Computed values

A neutral V_Ag center in Zr₂Pd₂Ag₂InAl (P4̄m2, no. 115) (32-atom cell, from the pure elements) was studied in PET-MAD-S 1.6 (machine-learned potential), where its formation energy equals -0.20 eV.